DFT results

PBE run on MnFeGa2F10 [C2/m], (001) plane strained biaxially by -1.5% finished: maximum site-projected spin moment = 4.072 Bohr magnetons, mean in-plane stress (negative in compression) = -1.738 GPa
PBE0 run on ScIn3O6 [R3], +1.6% biaxial strain in (0001), no Poisson relaxation finished: calculated energy band gap = 3.98 eV